F on O's site next to interstitial H in monoclinic HfO2 (space group P21/c) (on the O site with 3 Hf neighbours at a mean 2.08 Å, net spin 0 μB at charge 0 and 1 μB at charge -1) was studied in r2SCAN (remark: one charge is never the lowest (negative U); one charge would lose its carrier to a band; from an extrapolated curve; such barriers missed their lab check, and real ones can be far lower), where its classical capture barrier from the configuration-coordinate curves (electron capture at charge 0) equals 0.28 eV and its Marcus capture barrier (electron capture at charge 0) equals 0.30 eV.